Simulation summary

Q: What does r²SCAN+rVV10 give for the reaction Si-H* + Hf(MeCp)2Me(OMe) → Si-OMe* + HfH(MeCp)2Me (Hf(MeCp)2Me(OMe) = methoxo(methyl)bis(methylcyclopentadienyl)hafnium) on α-cristobalite SiO2(101) with 4.9 Si-H per nm² (1.63 nm² cell)?
A: The length of the new Si-O bond in the product is 1.61 Å.

Q: What does r²SCAN+rVV10 give for the reaction Si3H8 → SiH(SiH3)2* + H* on amorphous HfO2 with 6.7 OH per nm² (1.19 nm² cell) (remark: one patch of a glass that a learned potential made)?
A: The length of the new Si-O bond in the product is 1.72 Å and the length of the new H-Hf bond in the product is 1.97 Å.